First-principles data

formula & symmetry & system & method & remark & result \\
\hline
Si(100)-(2×1), with one H on each dimer atom & - & band of the skeletal bend at Si bonded to C, two O and Si (mixed with the skeletal bend at Si bonded to four Si; the higher in wavenumber of 2 such; one mode per cell) at the reacting site after the step Si-H* + Si(nPr)(OMe)3 → Si-Si(nPr)(OMe)2* + MeOH, 1.2 nm² cell & DFT-PBEsol & the product may have lower forms & harm. freq. 401 cm-1 \\
(101)-oriented alpha-cristobalite SiO2 with 4.9 Q3 Si-OH surface sites per nm² & - & band of the O-H stretch of weakly hydrogen-bonded OH bonded to Si (one mode per cell) at the reacting site before the step O-HfCl3* + H2S → O-HfCl2(SH)* + HCl (earlier: HfCl4 binds at O-H and loses Cl as HCl), 1.6 nm² per periodic cell & r2SCAN+rVV10 & such values missed their lab check in r2SCAN+rVV10 & harm. freq. 3634 cm-1; harmonic frequency ω of the deuterated analog (D for H) 2647 cm-1 \\
monoclinic hafnium oxide & P21/c & C-Zr pair (C_O–Zr_Hf), charge +4, at a 3-fold site of O, C1 symmetry, local vibrational mode: the highest of 3, mainly a stretch of O-C & DFT (r2SCAN) & its lab check passed, but had no case like this & harm. freq. 1302 cm-1; ω_harm (¹²C → ¹³C at the defect's C) 1271 cm-1; harmonic frequency ω with an O atom 1.30 Å away from the defect's C labeled as ¹⁸O instead of ¹⁶O 1280 cm-1 \\